Computed values

[DFT-HSE06] InCu4Ca (space group No. 216), point defect v_{Cu}^{0}, 24-site supercell: D(E) averaged from about 0.4 eV below to about 0.4 eV above E_F = 0.323 states/eV per atom
[MACE-MPA-0 (machine-learned potential)] CaSrGe (space group No. 129), point defect In_{Ca}, 1 in every 8 substituted: substitution energy = 0.41 eV
[DFT-PBEsol] Al8Ir2Ge (space group No. 12), (010) face, t_film = 21.4 Å: D(E) averaged from about 0.2 eV below to about 0.2 eV above E_F = 0.300 states/eV per atom
[AM05] ordered In0.5Al0.5Sb (space group No. 6), point defect Al_{i}^{0}, pure-element reservoirs, 48-atom supercell (remark: doubtful: it includes the strain energy of another functional's geometry): E_form = 1.70 eV